First-principles data

- Sr-Mg-Au-Sn compound Sr2MgAu4Sn3 (P-4m2): r2SCAN ħω_p (intraband, unscreened) 4.80 eV, lowest of the three principal unscreened plasma energies 4.74 eV, lowest plasmon energy 11.48 eV, plasmonic quality factor −ε1/ε2 at 633 nm 0.13, solar absorptance αs (opaque) 39 %, luminous transmittance T_lum for a 10 nm thin film 27 %
- TaFeNi2 (P4/mmm): r2SCAN ħω_p (intraband, unscreened) 3.49 eV, lowest plasmon energy 16.78 eV, solar absorptance αs (opaque) 41 %, luminous transmittance T_lum for a 10 nm thin film 12 %, width of the photon-energy range with hyperbolic dispersion 0.00 eV, ⟨ε2^inter⟩ (800–2500 nm) 34
- Sr3Ga2Sn3 (Cmcm): r2SCAN ħω_p (intraband, unscreened) 2.00 eV, lowest of the three principal unscreened plasma energies 1.55 eV, lowest plasmon energy 11.94 eV, solar absorptance αs (opaque) 48 %, luminous transmittance T_lum for a 10 nm thin film 20 %, width of the photon-energy range with hyperbolic dispersion 0.00 eV
- Y-Zn-In compound Y3Zn8In (R3m): r2SCAN ħω_p (intraband, unscreened) 3.55 eV, lowest of the three principal unscreened plasma energies 2.56 eV, lowest plasmon energy 12.97 eV, plasmonic quality factor −ε1/ε2 at 633 nm 0.72, solar absorptance αs (opaque) 30 %, luminous transmittance T_lum for a 10 nm thin film 22 %
- rhodium iron silicide (Rh2FeSi) (Cmcm): r2SCAN ħω_p (intraband, unscreened) 4.46 eV, lowest of the three principal unscreened plasma energies 3.40 eV, lowest plasmon energy 21.06 eV, solar absorptance αs (opaque) 44 %, luminous transmittance T_lum for a 10 nm thin film 21 %, width of the photon-energy range with hyperbolic dispersion 0.00 eV
- ordered La3IrTe0.5Se1.5 (C2/m): r2SCAN+rVV10 ħω_p (intraband, unscreened) 1.93 eV, lowest of the three principal unscreened plasma energies 1.25 eV, lowest plasmon energy 11.41 eV, solar absorptance αs (opaque) 64 %, luminous transmittance T_lum for a 10 nm thin film 58 %, width of the photon-energy range with hyperbolic dispersion 0.00 eV
- V3Au2 (I4/mmm): r2SCAN ħω_p (intraband, unscreened) 3.81 eV, lowest plasmon energy 12.77 eV, solar absorptance αs (opaque) 39 %, luminous transmittance T_lum for a 10 nm thin film 14 %, ⟨ε2^inter⟩ (800–2500 nm) 42
- magnesium rhodium aluminum germanide (Mg3RhAl3Ge2) (P-62m): r2SCAN ħω_p (intraband, unscreened) 5.34 eV, lowest of the three principal unscreened plasma energies 5.09 eV, lowest plasmon energy 16.27 eV, solar absorptance αs (opaque) 44 %, luminous transmittance T_lum for a 10 nm thin film 21 %, width of the photon-energy range with hyperbolic dispersion 0.00 eV
- Fe6CoNi (R-3m): r2SCAN ħω_p (intraband, unscreened) 6.09 eV, lowest plasmon energy 7.05 eV, plasmonic quality factor −ε1/ε2 at 633 nm 0.14, solar absorptance αs (opaque) 35 %, luminous transmittance T_lum for a 10 nm thin film 20 %, width of the photon-energy range with hyperbolic dispersion 0.00 eV
- La-Ir-Ga compound La2Ir5Ga2 (R-3m): r2SCAN ħω_p (intraband, unscreened) 2.46 eV, lowest of the three principal unscreened plasma energies 2.33 eV, lowest plasmon energy 12.56 eV, plasmonic quality factor −ε1/ε2 at 633 nm 0.23, solar absorptance αs (opaque) 37 %, luminous transmittance T_lum for a 10 nm thin film 21 %
- Pt-Cu-Au compound PtCu4Au3 (I4/mmm): r2SCAN ħω_p (intraband, unscreened) 7.07 eV, lowest of the three principal unscreened plasma energies 6.94 eV, plasmonic quality factor −ε1/ε2 at 633 nm 0.79, solar absorptance αs (opaque) 29 %, luminous transmittance T_lum for a 10 nm thin film 31 %, width of the photon-energy range with hyperbolic dispersion 0.00 eV
- Sc5Au2Sb (I4/mcm): r2SCAN ħω_p (intraband, unscreened) 1.96 eV, lowest of the three principal unscreened plasma energies 1.65 eV, lowest plasmon energy 13.77 eV, plasmonic quality factor −ε1/ε2 at 633 nm 0.10, solar absorptance αs (opaque) 47 %, luminous transmittance T_lum for a 10 nm thin film 37 %
- FePd4Au3 (P4/mmm): r2SCAN ħω_p (intraband, unscreened) 5.16 eV, lowest of the three principal unscreened plasma energies 4.89 eV, plasmonic quality factor −ε1/ε2 at 633 nm 0.56, solar absorptance αs (opaque) 32 %, luminous transmittance T_lum for a 10 nm thin film 22 %, width of the photon-energy range with hyperbolic dispersion 0.00 eV
- PtCuIn (P4/nmm): r2SCAN ħω_p (intraband, unscreened) 6.83 eV, lowest of the three principal unscreened plasma energies 6.35 eV, lowest plasmon energy 12.63 eV, plasmonic quality factor −ε1/ε2 at 633 nm 1.3, solar absorptance αs (opaque) 23 %, luminous transmittance T_lum for a 10 nm thin film 36 %
- LaMg2Sb2 (P-3m1): r2SCAN+rVV10 ħω_p (intraband, unscreened) 3.24 eV, lowest of the three principal unscreened plasma energies 1.02 eV, lowest plasmon energy 13.27 eV, onset of interband transitions 0.34 eV, solar absorptance αs (opaque) 63 %, luminous transmittance T_lum for a 10 nm thin film 42 %
- Li-Co-Al compound LiCo5Al6 (Cmmm): r2SCAN ħω_p (intraband, unscreened) 4.25 eV, lowest of the three principal unscreened plasma energies 2.94 eV, lowest plasmon energy 19.36 eV, plasmonic quality factor −ε1/ε2 at 633 nm 0.22, solar absorptance αs (opaque) 47 %, luminous transmittance T_lum for a 10 nm thin film 39 %